Task: estimate the vdW-DF-cx result for Ti4PtNi3Si4 (space group Pm) (-1.2% (001) biaxial strain).
Answer: theoretical band gap 0.00 eV

Q: What does r2SCAN+D3(BJ) give for Zn6Bi3BrCl2 (space group P31m)?
A: The ΔHf is -0.20 eV atom⁻¹.